AlCu (P-6m2), neutral B interstitial, 36-atom cell, Cu-rich
functional: PBE
defect formation energy: 1.86 eV

Al7Te10 (R32, #155), neutral aluminum vacancy defect (site 1 of 3), 34-atom cell, Te-rich
functional: PBEsol
defect formation energy: 1.05 eV

rhombohedral chromic chloride (R-3, #148), neutral chromium vacancy defect, 32-atom cell, Cl-rich
functional: rev-vdW-DF2
defect formation energy: -0.18 eV

ordered Sn0.75Ge0.25O2 (Pmmm, #47), neutral interstitial fluorine atom, 24-atom cell, from the pure elements
functional: PW91
remark: doubtful: it includes the strain energy of another functional's geometry
defect formation energy: 1.37 eV

Nb3S4 (P63/m), neutral Nb interstitial, 28-atom cell, Nb-rich
functional: PBE
defect formation energy: 2.15 eV

InSc5N6 (P-3m1, #164), neutral indium-on-scandium antisite (site 3 of 3), 36-atom cell, from the pure elements
functional: LDA
remark: doubtful: it includes the strain energy of another functional's geometry
defect formation energy: 4.73 eV

Zn2LiAu (Fm-3m, #225), neutral gold-on-lithium antisite, 32-atom cell, from the pure elements
functional: PBE
defect formation energy: 0.81 eV

SnInAg6 (P4/mmm, #123), neutral indium vacancy defect, 32-atom cell, from the pure elements
functional: RPBE
remark: doubtful: it includes the strain energy of another functional's geometry
defect formation energy: 0.70 eV

ordered Sc0.5Ga0.5N (P3m1, #156), neutral interstitial oxygen atom, 36-atom cell, from the pure elements
functional: PBE
remark: doubtful: it includes the strain energy of another functional's geometry
defect formation energy: 0.11 eV

cubic gallium monoarsenide, neutral interstitial arsenic, 32-atom cell, As-rich
functional: PBEsol
defect formation energy: 3.26 eV

In4PAs2Sb (R3m), neutral P-on-Sb antisite, 32-atom cell, from the pure elements
functional: PET-MAD-S 1.6 (machine-learned potential)
defect formation energy: -0.33 eV

FeOCl-type titanium nitride bromide, neutral titanium vacancy defect, 24-atom cell, from the pure elements
functional: SevenNet-0+D3(BJ) (machine-learned potential)
defect formation energy: 8.63 eV

ordered Mg0.375Zn0.625O (Cm, #8), neutral magnesium-on-zinc antisite (site 2 of 4), 32-atom cell, from the pure elements
functional: r2SCAN
defect formation energy: -2.46 eV

Mo6Li2P3Cl3 (Pm, #6), neutral chlorine-on-molybdenum antisite (site 2 of 6), 28-atom cell, from the pure elements
functional: PET-OMat-S+D3(BJ) (machine-learned potential)
defect formation energy: 1.21 eV

ScTaO4 (Cmmm), neutral O vacancy (next to 1 Sc and 2 Ta), 24-atom cell, from the pure elements
functional: SevenNet-l3i5 (machine-learned potential)
defect formation energy: 6.03 eV

TeSe5 (P1), neutral Se vacancy (site 5 of 5), 30-atom cell, Te-rich
functional: PBEsol
defect formation energy: 1.04 eV